| compound | theory | remark | thermochemical threshold at 0 K [eV] |
|---|---|---|---|
| gas-phase dissociative ionization e⁻ + IrMeCl2 → IrMeCl + Cl⁺ + 2 e⁻ | B2GP-PLYP-D3(BJ)//ωB97X-D3(BJ) | not checked against measurements; a ground state's spin is unsure | 16.49 |
| gas-phase dissociative electron attachment e⁻ + GeH3(tBu) → GeH2(tBu)⁻ + H | B2GP-PLYP-D3(BJ)//ωB97X-D3(BJ) | not checked against measurements | 2.02 |